{"formula": "B3Si", "sg": "Imma, No. 74", "case": "Tl at the Si position (site 1 of 2), 1 out of 16", "xc": "r2SCAN+D3(BJ)", "remark": "doubtful: the cell isn't fully relaxed", "net spin moment of the cell [μB]": 1, "largest spin moment on one atom [μB]": 0.128}
{"formula": "LaAuCuGa2", "sg": "Cmme", "case": "Li substituting for Au, 1 in 6", "xc": "HSE", "remark": "doubtful: it includes the strain energy of another functional's geometry", "substitution energy [eV]": 0.43}
{"formula": "Al3Cr", "case": "(0001)-oriented film, approximately 9 Å thick, with Ga on the outermost Al sites", "xc": "HSE12s", "density of states within about 0.2 eV of the Fermi level [states/eV per atom]": 0.257, "spin polarisation near the Fermi level [%]": -38.13, "largest spin moment on one atom [μB]": 3.768}
{"formula": "Pd3Rh2", "sg": "R-3m, No. 166", "case": "(10-11) facet, 9.4 Å thick film", "xc": "r2SCAN+D3(BJ)", "density of states within about 0.2 eV of the Fermi level [states/eV per atom]": 1.545}